We ran r2SCAN-D4//ωB97X-D3(BJ) on the gas-phase dissociation SnCl2(thf) → SnCl2 + THF (thf: tetrahydrofuran) (remark: not checked against measurements) and found that its bond strength (BDE, 0 K) is 0.88 eV.

When the gas-phase dissociation WClBr2 → WBr2 + Cl is calculated with PBE0-D3(BJ)//ωB97X-D3(BJ) (remark: not checked against measurements), the bond strength (BDE, 0 K) is 4.42 eV.

We ran CCSD(T)//ωB97X-D3(BJ) on CdBr → Cd + Br (gas phase) (remark: not checked against measurements) and found that its bond strength (BDE, 0 K) is 1.37 eV.

We ran CCSD(T)//ωB97X-D3(BJ) on the dissociation of Y(SiH3)Cl2 into Y(SiH3)Cl and Cl in the gas phase (remark: not checked against measurements) and found that its bond strength (BDE, 0 K) is 5.41 eV.